formula, space group, system, theory, electronic density of states near the Fermi level (within about 0.4 eV) [states/eV per atom], spin polarization near EF [%], total magnetization of the cell [Bohr magnetons], maximum atom-resolved spin moment [Bohr magnetons]
tetragonal MnCoGa2, P4/mmm, "substitutional Ir on the Co site (Ir(Co)), 1 out of 8", PBEsol, 0.527, -17.54, 18.41, 2.469